| Formula | Space group | System | Method | Remark | Result |
|---|---|---|---|---|---|
| AlI4 adsorbed on Al/Cu-terminated θ-CuAl2 (101) slab | - | - | rev-vdW-DF2 | this method missed its lab check | E_f [reference phases: Al(s), HI(g), H2(g)] -5.49 eV |
| (001)-oriented polar orthorhombic Hf0.5Zr0.5O2 (space group Pca2_1) between short-circuited tantalum-terminated TaN(111) electrodes | - | 8 cation planes across the film, ordered alloy, misfit taken up by straining the rock-salt TaN, abrupt single-domain approximation, P measured from cubic fluorite, 1/2 F inserted per terminal cation at the top interface, downward polarization | LDA on r2SCAN+rVV10 geometries | not checked against measurements; an electrode reconstructed; an electrode reconstructed in the reference capacitor; includes any change in the interface's reconstruction | energy change from the stoichiometric interface (relative to F2 at 0 K, uncorrected) -4.24 eV per F added |
| MgAl2O4 spinel | Fd-3m | Sr on Al's site, in the growth that favours it most, with chemical potentials relative to the elements of -5.3 eV for Sr and -6.77 eV for Al | r2SCAN with HSE06 band edges + a polaron self-interaction correction | not converged with the cell's size; not checked against measurements | ΔEf(q = 0) with the Fermi energy at the VBM 4.89 eV |
| 2×1-reconstructed Si(100) slab with both atoms of every dimer singly F-terminated | - | C atom (in C4F5; bonded to 2 C, and to Si of the surface) of reacted hexafluorobutadiene (split into C4F5 (on Si) and F (on Si)), adsorbed at an areal density of 0.85/nm² | r2SCAN on r2SCAN+rVV10 geometries | other products may be lower | atoms-in-molecules (AIM) charge on C in the ground state -0.25 e; net Bader charge of the core-ionized carbon atom, core-hole charge included -1.41 e; adsorbate's uptake of Bader electrons in response to core ionisation (overstates the charge transfer) 0.27 |
| the aqueous cleavage of the Ti-O bond of Ti(OH)F2-OTi(OH)3 (a cluster model of TiO2) by acid hydrolysis with H3O⁺ | - | 3 further explicit waters, etchant at 1 mol/L, hydrolysis | PBE0-D3(BJ)/SMD//B3LYP-D4 | this method missed its lab check; the change with temperature is unreliable; the metal has fewer neighbors than in many solids, so may react far more easily than its film; the metal may hold too few waters; ωB97M-V's barriers on metals are below measured ones; forms with a further bridge, which can be much lower, were left out | log10 of the pseudo-first-order Eyring rate constant per bond in s⁻¹ at 80 °C and 1 mol/L etchant 6.4; log10 of the pseudo-first-order Eyring rate constant per bond in s⁻¹ at 160 °C and 1 mol/L etchant 5.9 |
| non-crystalline In–Ga–Zn oxide with [In]:[Ga]:[Zn] = 2:3:1 | - | O atom (bonded to 1 In, 2 Ga and 1 Zn; to 2 Ga and 1 Zn without the defect; 3.25 Å from the defect) at an O vacancy (charge +2; the missing O was bonded to 2 In, 1 Ga and 1 Zn; nearest metals In at 2.3 Å, In at 2.6 Å, Zn at 2.7 Å, Ga at 2.7 Å and In at 3.4 Å) | DFT-r2SCAN | such values missed their lab check; a learned potential made the glass | ¹⁷O QCC (C_Q) -2.76 MHz; electric-field-gradient (EFG) asymmetry η 0.63 |
| bare anatase TiO2(101) | - | C atom (bonded to H and 2 C; one of 6 alike) of intact adsorbed MgCp2, coverage 0.86 per nm² | HSE06 ΔSCF on r2SCAN+rVV10 geometries | not checked against measurements; partly dissociated, with a bond stretched by over 18% | C 1s binding energy shift relative to C bonded to H, 2 C and Mg in gas-phase MgCp2 -1.18 eV |
| gaseous Hf(C2H5)3F | - | - | ωB97X-D3(BJ) | - | permanent electric dipole moment (μ) 1.39 D |
| 4H-SiC | - | interstitial C neighboring a substitutional S impurity at the C site, at the h site of C, total magnetic moment 0 μ_B for q = +2 and 1 μ_B for q = +1 | DFT-r2SCAN | it has rearranged away from the named sites; the pair isn't bound at some charges; the carrier changes its orbital on the way; such barriers missed their lab check, and real ones can be far lower | hole capture barrier Eb (classical, CCD, initial charge state q = +1) 0.00 eV |
| amorphous form of In2O3 | - | O atom (neighbours In at 2.13 Å (which has 5 O), In at 2.15 Å (6 O), In at 2.25 Å (5 O), In at 2.35 Å (6 O); 2.44 Å from the defect) at an O vacancy holding one H (charge +1; as H on metal; the missing O was bonded to 4 In; nearest metals In at 2.3 Å, In at 2.4 Å, In at 2.5 Å, In at 2.6 Å and In at 3.5 Å) | r2SCAN ΔSCF | not checked against measurements; a learned potential made the glass; without the cell's charged background, about 0.2 eV higher per unit of positive charge | XPS chemical shift ΔEb of the O 1s level relative to its mean in the defect-free film -0.16 eV |
| clean (100) facet of the cubic polymorph of TaN (distorted structure) | - | surface Ta atom (bonded to 5 N, and to Cl of the adsorbate; 0.5 Å below the adsorbate-free surface's top heavy atom; one of 4 alike) beside reacted GeCl4 (split into Cl2Ge (on Ta) and 2 × Cl (on Ta)), adsorbed at an areal density of 0.65/nm² | RPBE ΔSCF on r2SCAN+rVV10 geometries | its lab check passed, but had no case like this; the thin slab distorts; the surface is metastable, as it has a lower form; the slab is probably too thin, so it may be 0.4 eV off; other products may be lower | ΔEB(Ta 4f7/2) relative to the substrate line 0.01 eV |
| O vacancy with added 2 H near the interface of Al-doped HfO2/SiO2 on Si(001) | - | 0.5 Å into the amorphous SiO2 from interface 2, the first interface of SiO2 with HfO2 | HISS | one site in one model; shallow levels aren't counted | equilibrium charge state for any Fermi level position in the Si gap 0.00 e |
| the reaction Ir(C2H4)2(acac)* → Ir(CH3C(O)CC(CH3)O)(C2H4)2* + H* on Ir(211) precovered with 4.4 Al per nm² | - | 1.82 nm² cell, acac: acetylacetonate | RPBE//rev-vdW-DF2 | an adsorbed state may be short-lived; the barrier may be far too high, as the path may not begin at the reactant's lowest pose | intrinsic activation energy of the surface step, from the adsorbed reactant 0.17 eV |
| a-In-Ga-O (cation ratio In:Ga = 1:2) | - | O atom (bonded to 2 In and 1 Ga; 2.81 Å from the defect) at interstitial H (charge -1; as a hydroxyl; nearest metals Ga at 2.4 Å, Ga at 2.5 Å, Ga at 2.6 Å, Ga at 2.6 Å and In at 2.8 Å) | HSE06 on r2SCAN geometries | such values missed their lab check; a learned potential made the glass; metals trap two of the electrons, and in HSE06 such forms are almost never as stable as charge +1; includes a lasting rearrangement of the glass | ¹⁷O QCC (C_Q) 5.84 MHz |
| interstitial oxygen in low-density amorphous InGaZnO4 (5.24 g/cm³) | - | - | DFT-r2SCAN | a learned potential made the glass; not checked against measurements; it may sooner change its charge at most sites; a lower hop is often missed | standard deviation over sites of the lowest single-hop barrier (charge 0, the O-O bond passes to another pair of O) 0.26 eV |
| interstitial Rh in amorphous Nb2O5 | - | total charge +2, EF halfway between the band edges, sample mean over cells with the metal at each cell's lowest-energy site | DFT-r2SCAN | not checked against measurements; a learned potential made the glass | solution energy with respect to elemental bulk Rh 0.31 eV; E_sol (ref. free Rh atom) -5.10 eV |